thallium cadmium zirconium fluoride TlCdZrF7 in Cmcm, neutral Tl-site vacancy, 40-atom simulation cell, with respect to the elemental phases by r2SCAN+rVV10 (remark: doubtful: it includes the strain energy of another functional's geometry) → formation energy 3.9 eV
Fe10Si in C2/m, (100) surface, 14.9 Å film by r²SCAN → density of states within about 0.2 eV of the Fermi level 0.604 states/eV per atom, spin polarisation near the Fermi level -40.78 %, largest spin moment on one atom 3.163 μB
cesium lithium thallium chloride Cs2LiTlCl6 in Fm-3m, neutral Cl-site vacancy, 30-atom simulation cell, with respect to the elemental phases by MACE-MPA-0 (machine-learned potential) → formation energy 1.2 eV
strontium platinum phosphide SrPt4P6 in C2/c, Y substitutional on Sr, 1/4 substitution by GGA-PBEsol → computed widest gap near the Fermi level 0.225 eV, computed gap between filled and empty levels 0.000 eV
cubic potassium metatantalate, neutral H interstitial, 40-atom simulation cell, with respect to the elemental phases by DFT-LDA (remark: doubtful: it includes the strain energy of another functional's geometry) → formation energy 0.6 eV
Mn3Pt intermetallic in Pm-3m, (111) slab, 4.1 Å thick by GGA-PBEsol → density of states within about 0.2 eV of the Fermi level 1.530 states/eV per atom, largest spin moment on one atom 0.000 μB
scandium zirconium tin carbide ScZrSnC in P-6m2, (11-20) slab, 5.0 Å thick by r2SCAN+D3(BJ)-ATM → density of states within about 0.2 eV of the Fermi level 0.672 states/eV per atom
Sc4Au3Cu intermetallic in P4/mmm by GGA-PBEsol → density of states within about 0.4 eV of the Fermi level 0.847 states/eV per atom
Hf3Co2PtGe3 in Amm2 by GGA-PBEsol → density of states within about 0.4 eV of the Fermi level 0.636 states/eV per atom
barium copper bismuth oxide Ba2Cu3BiO6 in P4/mmm by GGA-PBEsol → volume 15 Å³/atom
Ba2SnTe3 in C2/c, (001) surface, 13.6 Å film by HISS → electron affinity 2.0 eV
Ni2AuIn4 intermetallic in R-3m by r²SCAN → density of states within about 0.2 eV of the Fermi level 0.452 states/eV per atom